First-principles data

Crystal  Space group  System  Method  Remark  Result
ruthenium cobalt silicide Ru2CoSi  No. 216  -  DFT (PBEsol)  -  density of states within about 0.2 eV of the Fermi level 1.403 states/eV per atom; mean Fermi velocity 2.080 10⁵ m/s; spin polarisation near the Fermi level -19.54 %; largest spin moment on one atom 1.341 μB
RbLaAs  Imm2  -  r2SCAN meta-GGA  -  density of states within about 0.2 eV of the Fermi level 0.576 states/eV per atom
NiAs-type scandium monotelluride  -  -2.4% uniaxial strain along [11-20], other dimensions held  MS1  -  density of states within about 0.2 eV of the Fermi level 0.716 states/eV per atom; energy relative to the unstrained cell 5.027 meV/atom; uniaxial stress, positive in tension -2.201 GPa
U-Pt-Sn compound U2Pt2Sn  No. 127  -  DFT (PBEsol)  -  density of states within about 0.2 eV of the Fermi level 2.704 states/eV per atom; spin polarisation near the Fermi level 74.89 %; largest spin moment on one atom 1.625 μB
Ru-Cu-Al compound RuCu3Al5  No. 119  -  optB88-vdW  -  density of states within about 0.2 eV of the Fermi level 0.458 states/eV per atom
Sc-Rh-Au-Ga compound Sc4RhAu2Ga  No. 166  at 6 GPa  r2SCAN meta-GGA  -  density of states within about 0.2 eV of the Fermi level 0.574 states/eV per atom
C11b AlCr2  No. 139  at 2 GPa  HSE06 hybrid DFT  -  density of states within about 0.2 eV of the Fermi level 0.455 states/eV per atom; mean Fermi velocity 5.020 10⁵ m/s
Fe-Pt-Ni compound FePt6Ni  No. 123  +2% biaxial strain in the (001) plane  DFT-LDA  -  density of states within about 0.2 eV of the Fermi level 1.205 states/eV per atom; spin polarisation near the Fermi level -22.17 %; largest spin moment on one atom 3.014 μB
V-Au compound V2Au  No. 139  -  r2SCAN meta-GGA  -  density of states within about 0.2 eV of the Fermi level 0.625 states/eV per atom; mean Fermi velocity 3.656 10⁵ m/s
W2Ru5Ir  Amm2  -  HSE06 hybrid DFT  -  density of states within about 0.2 eV of the Fermi level 0.598 states/eV per atom; shear modulus (Hill average) 217.1 GPa; Young's modulus (Hill average) 543.1 GPa; Poisson's ratio (Hill average) 0.251; longitudinal speed of sound in a polycrystal 6.400 km/s; transverse speed of sound in a polycrystal 3.691 km/s
UIr2Ge2  I4/mmm  +3% biaxial strain in the (001) plane, other dimensions held  HSEsol  not the ground state  density of states within about 0.2 eV of the Fermi level 0.418 states/eV per atom; spin polarisation near the Fermi level 27.79 %; largest spin moment on one atom 2.199 μB
GeSeTe  -  sheet, -0.5% biaxial strain in its plane  r2SCAN meta-GGA  -  density of states within about 0.2 eV of the Fermi level 0.442 states/eV per atom; energy relative to the unstrained cell 0.668 meV/atom; mean in-plane stress, positive in tension -0.455 N/m
Au2PbSb  P4/mmm  -  rMS-RPBEl  -  density of states within about 0.2 eV of the Fermi level 0.438 states/eV per atom; mean Fermi velocity 11.36 10⁵ m/s
Y4Pb5Ge  C2/m  -  LDA (VWN)  -  density of states within about 0.2 eV of the Fermi level 0.525 states/eV per atom
Rh-Cu compound Rh5Cu2  No. 71  -2.4% uniaxial strain along [001]  DFT (PBEsol)  doubtful: the average over energy may be far from the value at the Fermi level itself, and can even change the other way  density of states within about 0.2 eV of the Fermi level 1.284 states/eV per atom
AsGeNiZr  No. 129  at 2 GPa  r2SCAN meta-GGA  -  density of states within about 0.2 eV of the Fermi level 0.587 states/eV per atom; spin polarisation near the Fermi level -57.31 %; largest spin moment on one atom 0.287 μB
GePbSn2  No. 187  -  r2SCAN meta-GGA  -  density of states within about 0.2 eV of the Fermi level 0.137 states/eV per atom
LuPb  I41/amd  -  PBEsol+SOC  -  density of states within about 0.2 eV of the Fermi level 0.332 states/eV per atom
vanadium indium aluminum carbide V4InAlC2  No. 187  at 9 GPa  DFT (PBEsol)  -  density of states within about 0.2 eV of the Fermi level 0.571 states/eV per atom
Zr5Mo2  I4/mmm  on the lattice of Nb5Mo2  HSE06 hybrid DFT  -  density of states within about 0.2 eV of the Fermi level 1.093 states/eV per atom
Sc3C2  R-3m  -  DFT (PBEsol)  -  density of states within about 0.2 eV of the Fermi level 0.356 states/eV per atom
CLa2NNi4Sb2  No. 12  -0.75% uniaxial strain along [010]  HSE06 hybrid DFT  -  density of states within about 0.2 eV of the Fermi level 0.397 states/eV per atom; energy relative to the unstrained cell 0.364 meV/atom; uniaxial stress, positive in tension -0.924 GPa
barium zirconium arsenide BaZrAs2  No. 194  +0.5% biaxial strain in the (10-10) plane  DFT (PBEsol)  -  density of states within about 0.2 eV of the Fermi level 0.208 states/eV per atom; energy relative to the unstrained cell 0.454 meV/atom; mean in-plane stress, positive in tension 0.585 GPa
Mn-Ir-Co-Sn compound MnIrCoSn  No. 216  +2% uniaxial strain along [110]  DFT-LDA  -  density of states within about 0.2 eV of the Fermi level 0.314 states/eV per atom; mean Fermi velocity 5.300 10⁵ m/s; spin polarisation near the Fermi level 65.78 %; largest spin moment on one atom 3.475 μB